Q: What does PBEsol+U+V give for MgMnWBr7 in P2/c (element: W)?
A: The mean U by linear response is 2.91 eV, the mean V to the ligands by linear response is 0.06 eV and the d share of the valence-band top by PBEsol+U+V is 59 %.

Q: What does DFT-r2SCAN give for Au1 Cs1 Mg1 Se2 in Cccm?
A: The volume is 31 Å³ per atom.

Q: What does DFT-r2SCAN give for Bi1 Cs1 Pt1 in P2_13?
A: The density is 8.47 g/cm³, the cohesive energy is 3.28 eV/atom and the states at Fermi level is 0.23 per eV per atom.

Task: estimate the DFT-r2SCAN result for Ir1 Mg1 O6 Sr2 in I4/m.
Answer: largest atomic moment 1.11 μB, magnetisation 0.00 T and lead of parallel spins over the best other order -81 meV per magnetic atom

Task: estimate the r²SCAN+U result for Ni3 O6 Tl1 in C2/m.
Answer: formation energy -0.9 eV per atom

Task: estimate the DFT-PBE result for B2 Co2 Si1 Ta3 in Cmcm.
Answer: net magnetic moment 0.0 μB per atom

Task: estimate the r²SCAN+U result for Ba1 Ni1 O6 Si2 in C2/c.
Answer: density 4.74 g/cm³ and energy above competing phases 41 meV/atom

Task: estimate the DFT-PBE result for Ca3 Ni4 Si4 Ti3 in P-3m1.
Answer: formation energy -0.6 eV per atom

Q: What does DFT-r2SCAN give for Ge1 O6 Sr2 Tc1 in P6_3/mmc?
A: The volume is 12 Å³ per atom.

Q: What does DFT-r2SCAN give for Bi2 Ga2 Sn1 in R-3m?
A: The net magnetic moment is 0.0 μB per atom.

Task: estimate the r²SCAN+U result for TiTcO4 in P21/c.
Answer: largest atomic moment 1.59 μB, magnetisation 0.00 T and lead of parallel spins over the best other order -114 meV per magnetic atom

Task: estimate the DFT-r2SCAN result for MnCoRuP in P4/nmm.
Answer: largest atomic moment 3.36 μB, magnetisation 1.23 T, size of the spin polarisation at Fermi level 100 % and lead of parallel spins over the best other order 66 meV per magnetic atom

Q: What does DFT-r2SCAN give for Cu1 Li2 Sb1 in F-43m?
A: The calculated least direct gap is 1.44 eV.

Q: What does DFT-r2SCAN give for Ge1 Pd3 Sn2 Th3 in P6_3mc?
A: The net magnetic moment is 0.0 μB per atom.

Q: What does DFT-r2SCAN give for C1 Cl2 Yb2 in P-3m1?
A: The largest atomic moment is 0.64 μB, the magnetisation is 0.00 T and the size of the spin polarisation at Fermi level is 0.0 %.

Q: What does DFT-r2SCAN give for C2 Ca1 Mn2 in I4/mmm?
A: The calculated band gap is 0.0 eV.

Q: What does DFT-r2SCAN give for Nb1 Si6 Ti2 in Fddd?
A: The net magnetic moment is 0.0 μB per atom.

Q: What does the RPA on formation and cohesion (on PBEsol's orbitals) give for Li3InGe2 in I41/amd?
A: The cohesive energy by the RPA is 2.59 eV per atom.

Q: What does r²SCAN+U give for Cr1 Cu3 F12 in P2_1/c?
A: The net magnetic moment is 0.0 μB per atom.

Task: estimate the DFT-PBE result for H1 La1 Ni1 Si1 in I4_1md (element: H).
Answer: energy above rivals once emptied of H -28 meV per atom

Q: What does DFT-PBE give for Li2MoO4 in Fd-3m?
A: The density is 3.74 g/cm³, the energy above competing phases is 47 meV/atom and the cohesive energy is 5.31 eV/atom.
In the lab, Li2MoO4 (R-3) shows a density of 3.03 g/cm³ (single crystal).

Task: estimate the r²SCAN+U result for B1 Mn1 O3 in R-3.
Answer: density 4.12 g/cm³ and energy above competing phases 14 meV/atom

Task: estimate the r²SCAN linear response, mean field result for Ca1 Fe2 S4 in Cccm.
Answer: mean-field Néel temperature by linear response 1755 K

Q: What does DFT-r2SCAN give for CsNiH2 in Cmcm?
A: The net magnetic moment is 0.0 μB per atom.

Q: What does DFT-PBE give for Br3 Co1 Te6 in R-3c?
A: The calculated band gap is 1.1 eV.

Q: What does DD-r²SCANH give for Mg(NO3)2 (magnesium dinitrate) in Pa-3?
A: The excess of the least direct gap over the band gap by DD-r2SCANH is 0.00 eV.

Q: What does r²SCAN+rVV10 give for Cu5 I13 Ti2 in P1?
A: The energy above competing phases is 26 meV/atom.

Task: estimate the DFT-PBE result for LiTa2WB6 in Amm2.
Answer: net magnetic moment 0.0 μB per atom

Task: estimate the r²SCAN+rVV10 result for Mn4 P2 S1 in I-4m2.
Answer: density 3.94 g/cm³, energy above competing phases 69 meV/atom and cohesive energy 4.10 eV/atom

Task: estimate the r²SCAN, on the structure from r²SCAN+rVV10, of the electrons alone, at long wavelengths result for SrCaNCl in R-3m.
Answer: refractive index in r2SCAN 2.083 and birefringence in r2SCAN 0.087

Task: estimate the DFT-PBE result for As2 Ba2 Cd1 in Cmc2_1.
Answer: net magnetic moment 0.0 μB per atom

Task: estimate the DFT-r2SCAN result for Ni4 O5 in Cmcm.
Answer: net magnetic moment 0.0 μB per atom